Calculated properties

Formula & Symmetry & Case & Method & Remark & Result \\
\hline
reaction Rh(cyclo[CH2CH2CHCHCH2CHCHCH])(EtCp)* → Rh(EtCp)* + cyclo[CH2CH2CHCHCH2CHCHCH]* on Rh(111) & - & - & rev-vdW-DF2 & this method puts whole depositions too far uphill & reaction energy (each species adsorbed separately) -0.22 eV \\
[Fe(C5H9NO2)(OH)(H2O)4]²⁺ in aqueous solution & - & octahedral, sextet, ligand bound by 1 carboxyl O, protonated at amine N; ligand, in any protonation state: L-prolinate & ωB97M-V/SMD//B3LYP-D4 with no outer waters & - & HOMO energy -10.881 eV; LUMO energy (may be a diffuse state) -1.284 eV; continuum solvation energy -788.2 kJ/mol; dipole moment (about the center of mass) 5.55 D \\
clean (111) facet of Pt & - & tetrakis(ethylmethylamido)hafnium adsorbed, 1.07 nm² surface unit cell & r2SCAN+rVV10 & crowded by its periodic images; its electronic state is in doubt & change in the cell's dipole moment on adsorption (positive if its positive end points outward) 1.13 e Å; change in work function on adsorption -1.92 eV; zero-point correction to the adsorption energy 0.07 eV; harmonic entropy of adsorption (250 °C, 1 bar) -305 J/(mol K) \\
the reaction Ti(C2H5)CpCl2* → TiCpCl2* + C2H5* on Al-terminated Al3Ti(110) & - & - & harmonic transition-state theory on optB88-vdW//rev-vdW-DF2 & the same calculation in rev-vdW-DF2 missed its lab check on barriers; the barrier may be far too high, as the path may not begin at the reactant's lowest pose & log10 of the backward rate constant in s⁻¹ (300 °C, per site at unit coverages) -1.1 \\
gallium phosphide & F-43m & beryllium replacing gallium at the intrinsic stacking fault on the (111) plane, charge state -1 & r2SCAN (VASP) & not checked against measurements; uncertain by about 0.005 eV from the potential step across the fault & segregation energy (on the site nearest the fault plane, negative if bound, from the side of the polar fault on which the guest's energy is lower) 0.043 eV; segregation energy (on the lowest site near the fault, negative if bound, from the side of the polar fault on which the guest's energy is lower) 0.005 eV \\
fluorinated rutile SnO2(110) surface with 4.7 terminal and 4.7 bridging F atoms per nm², in which 4.7 O atoms per nm² are then each replaced by 2 F & - & surface unit cell of 1.29 nm² & RPBE//r2SCAN+rVV10 & a rebuilt layer, which a real surface needn't reach; sensitive to the slab's thickness & shift of the vacuum level from the unmodified surface (against the potential deep in the slab) 0.68 eV \\
O2 interstitial in amorphous InGaZnO4 with a low mass density of 5.53 g cm⁻³ & - & at a void-edge site hosting molecular O2 (S = 1) at q = 0, neither O coordinated to a metal, EF = EC, O2 gas reference & HISS & a learned potential made the glass; not checked against measurements, and a related check on crystals missed; without dispersion; one site in one model & formation energy (charge 0) 0.33 eV; formation energy (charge -1) -0.22 eV; formation energy (charge -2) -0.40 eV \\
interstitial hydrogen in amorphous indium zinc oxide (In:Zn = 5:1) & - & - & HISS & a learned potential made the glass; not checked against measurements & standard deviation over sites of the transition level (+1/-1, counting only the hydride at -1) 0.22 eV \\
2×1 reconstruction of the Si0.5Ge0.5 (100) surface terminated with one hydrogen per dimerized atom & - & reaction Si-H* + BuSH → Si-SBu* + H2 (BuSH = butanethiol), 1.22 nm² surface unit cell & optB88-vdW//r2SCAN+rVV10 & r2SCAN+rVV10 missed its lab check on barriers; one random arrangement of the alloy & activation barrier (from the adsorbed state) 1.53 eV; transition-state energy (relative to the separated reactants) 1.02 eV \\
shorted MIM capacitor with a monoclinic (P21/c) Hf0.5Zr0.5O2(001) dielectric and W(110) electrodes & - & 8 cation planes thick, ordered alloy, clamped to the polar phase's lattice, twofold axis a along the polar phase's long axis, bcc W strained to fit the film, abrupt single-domain model & r2SCAN+rVV10 & not checked against measurements & out-of-plane zero-field polarization of the structure in the film's middle (counted from cubic fluorite) 0.0 μC/cm²; electric displacement field in the film's middle 0.0 μC/cm²; out-of-plane strain in the film's middle (relative to the bulk at the same in-plane lattice) 0.4 % \\
4H-silicon carbide & - & N dopant on a C site next to a Si vacancy defect (N_C–Vac_Si), 4H phase, S = 1/2 center at the C h site and Si k site, net charge -2 e, local symmetry close to C1 & DD-PBE0 on HSE06 geometries & - & net spin on all the C atoms 0.93 electrons; net spin on all the N atoms 0.01 electrons; net spin on all the Si atoms 0.06 electrons \\
amorphous indium zinc oxide with an atomic In:Zn ratio of 1:3 & - & Zn atom (bonded to 4 O; to 5 O without the defect; 2.38 Å from the defect) at an O vacancy (charge 0; the missing O was bonded to 1 In and 3 Zn; nearest metals Zn at 1.7 Å, Zn at 1.9 Å, In at 2.2 Å, Zn at 2.4 Å and Zn at 3.1 Å) & LAK on r2SCAN geometries & such values missed their lab check; a learned potential made the glass; it may ionize in a larger cell; the sign means little, as η is near 1 & quadrupole coupling C_Q of ⁶⁷Zn -23.8 MHz \\
cubic aluminum phosphide & - & Cu dopant on an Al site (Cu_Al), -2 charge state, 1 × 10²⁰ defects per cm³, excluding phonon scattering by free carriers & r2SCAN + T-matrix and Boltzmann transport & this method missed its lab check on dopants that give free carriers; the defect's scattering is probably a little low & reduction of the lattice thermal conductivity at 300 K 52 %; added thermal resistivity at 300 K 10 m K/kW \\
cubic Laves phase SrPd2 & Fd-3m & r2SCAN structure & PBEsol + Boltzmann transport with a constant relaxation time & the same calculation in r2SCAN missed its lab check on Hall coefficients for a constant mean free path; the mean Hall coefficient's sign depends on the scattering that is assumed & ordinary weak-field Hall coefficient at 295 K (negative if electron-like) 0.074 ×10⁻¹⁰ m³/C \\
gaseous Pt(CO)3(PH3) & - & name: tricarbonyl(phosphine)platinum & ωB97X-D3(BJ) & - & Hirshfeld charge on the Pt atom 0.12 e; Hirshfeld charge on each carbonyl ligand -0.08 e; Hirshfeld charge on the phosphine ligand 0.12 e \\
tungsten carbide & P-6m2 & shear displacement of 1/3[2-1-10] across the (01-10) slip plane & RPBE on r2SCAN geometries & not checked against measurements & unstable stacking fault energy (relaxed only along the normal) 4672 mJ/m² \\
adsorbed Mo monomer on fully Cl-capped Si(111) (one Cl per topmost Si) & - & - & r2SCAN+rVV10 & this method missed its lab check on metal adatoms & adsorption energy from the free atom (negative if bound) -3.173 eV \\
gas-phase reaction Zn(OiPr)2 + HF → ZnF(OiPr) + iPrOH & - & - & transition-state theory on CCSD(T)//PBE0-D3(BJ) & not checked against measurements; the saddle lies below the separated products; the reactants first form a complex; the barrier from the reactants' complex may be much higher & log10 of the rate per molecule in s⁻¹ under 100 Pa of the co-reactant (300 °C) 6.9; log10 of the rate per molecule in s⁻¹ under 100 Pa of the co-reactant (400 °C) 6.2 \\
tetragonal (P42/nmc) Hf0.5Zr0.5O2 with Se on 3.12% of the anion sites & - & stress-free, Hf16Zr16O62Se2 SQS supercell, one configuration & r2SCAN+rVV10 & not checked against measurements; the tetragonal cell is distorted, and is tetragonal only on average & shortest edge of the pseudocubic cell 5.119 Å; middle edge of the pseudocubic cell 5.142 Å; longest edge of the pseudocubic cell 5.276 Å \\
α-cristobalite SiO2(101) surface with 4.9 single silanols/nm² & - & etch step (*O)3SiF + CF4(g) → (*O)2SiF2 + *OCF3 (CF4 breaking the Si-O back bond), 1.63 nm² supercell & r2SCAN+rVV10 & charges from the smooth valence density & Bader charge of the reacting Si atom at the transition state 3.28 e; Bader charge of the reacting O atom at the transition state -1.53 e; Bader charge of the reacting C atom at the transition state 2.58 e; Bader charge of the reacting F atom at the transition state -0.81 e \\
clean (100) facet of Cu & - & MoF6 adsorbed, 1.01 nm² surface unit cell & transition-state theory on r2SCAN+rVV10 & - & Arrhenius activation energy of molecular desorption (250 °C) 1.88 eV; log10 of the prefactor of molecular desorption in s⁻¹ (250 °C) 15.2; log10 of the rate constant of molecular desorption in s⁻¹ (150 °C) -7.3; log10 of the rate constant of molecular desorption in s⁻¹ (250 °C) -2.9; log10 of the rate constant of molecular desorption in s⁻¹ (350 °C) -0.1; log10 of the rate constant of molecular desorption in s⁻¹ (450 °C) 2.0 \\
gas-phase reaction Y(iPr)3 → YH(iPr)2 + propene & - & - & r2SCAN-D4//PBE0-D3(BJ) & not checked against measurements; the saddle lies below the separated products & activation enthalpy at 298 K (one step) 49.8 kJ/mol \\
monoclinic zirconia & P21/c & oxygen divacancy (Vac_O–Vac_O), charge -1, spin 1/2, on the O site with 4 Zr at a mean 2.21 Å and the O site with 4 Zr at a mean 2.21 Å, about Ci symmetry, nucleus: O with 3 Zr at 2.06 to 2.12 Å, 2.06 Å from the atom with the most spin, mean of 2 alike & r2SCAN on HSE06 geometries & - & net spin on the atom (in its Voronoi cell) 0.013 electrons \\
free pair of neutral manganese and tin atoms & - & zero of energy at infinitely separated atoms, lowest electronic state obtained & scalar-relativistic LDA & not checked against measurements & interaction energy (0.3 Å apart) 7970.8 eV; interaction energy (0.35 Å apart) 5369.7 eV; interaction energy (0.4 Å apart) 3752.2 eV; interaction energy (0.45 Å apart) 2711.0 eV; interaction energy (0.5 Å apart) 1988.2 eV; interaction energy (0.6 Å apart) 1062.5 eV \\
an isolated pair of neutral Sc and In atoms & - & lowest electronic state found, the interaction energy over the bare nuclei's repulsion & scalar-relativistic r2SCAN & not checked against measurements & screening function (0.3 Å apart) 0.140; screening function (0.35 Å apart) 0.110; screening function (0.4 Å apart) 0.0884; screening function (0.45 Å apart) 0.0720; screening function (0.5 Å apart) 0.0595; screening function (0.6 Å apart) 0.0411 \\
the reaction Si2H6* → SiH3SiH2* + H* on Ru/Si-terminated CsCl-type RuSi(110) & - & - & RPBE//rev-vdW-DF2 & it probably has a faster way to split & energy of the transition state relative to the gas-phase reactant -1.20 eV \\
an isolated pair of neutral Mn and Co atoms & - & lowest electronic state found, spin-unrestricted & scalar-relativistic ωB97M-V & unlike r2SCAN's & net number of unpaired spins (0.25 Å apart) 2 \\
bare Ge(100), with buckled dimers (p(2×2)) & - & - & r2SCAN ΔSCF on r2SCAN+rVV10 geometries & a 3p hole stands in for the 3d one & core-level Ge 3d5/2 binding energy (interior line, about 4 Å deep, from the vacuum level, calibrated to one measured line) 33.80 eV \\
bixbyite In2O3 & Ia-3 & N on O's site next to Si on In's site, charge +3, C1 symmetry, atom: the defect's N, with 1 O and 1 Si as neighbours & r2SCAN meta-GGA & - & single-atom (Einstein) wavenumber (stiffest axis, with all other atoms held) 827 cm-1; single-atom (Einstein) wavenumber (middle axis, with all other atoms held) 615 cm-1; single-atom (Einstein) wavenumber (softest axis, with all other atoms held) 267 cm-1 \\
gold & Fm-3m & extrinsic (extra-plane) stacking fault on (111) & RPBE on r2SCAN geometries & not checked against measurements & fault energy 25.6 mJ/m² \\
AuTl2 & I4/mcm & r2SCAN structure & LAK & - & ballistic conductance per area (across the (001) plane) 0.393 ×10¹⁵ S/m²; ballistic conductance per area (across the (100) plane) 0.434 ×10¹⁵ S/m²; ballistic conductance per area (across the (110) plane) 0.435 ×10¹⁵ S/m²; ballistic conductance per area (across the (101) plane) 0.400 ×10¹⁵ S/m²; ballistic conductance per area (across the (111) plane) 0.411 ×10¹⁵ S/m² \\
cubic yttrium oxide & Ia-3 & C interstitial (C_i) & r2SCAN with HSE06 band edges & a lower state may be missing; such peaks were too low in GaN & emission peak if radiative (hole capture at charge +1) 1.73 eV \\